Calculated properties

When an adsorbate layer of C2H4 on Si-terminated RhSi(011) with the MnP structure (axes c > a > b) (A = 1.58 nm²) is calculated with rev-vdW-DF2, the work function at an adsorbate density of 0.6 nm⁻² is 4.72 eV, the mean Bader partial charge summed over each adsorbate, at 0.6 adsorbates per square nanometer is -1.17 e, the work function at an adsorbate density of 4.4 nm⁻² is 4.19 eV, the mean Bader partial charge summed over each adsorbate, at 4.4 adsorbates per square nanometer is -0.77 e, the work function at an adsorbate density of 5.1 nm⁻² is 4.14 eV and the mean Bader partial charge summed over each adsorbate, at 5.1 adsorbates per square nanometer is -0.77 e.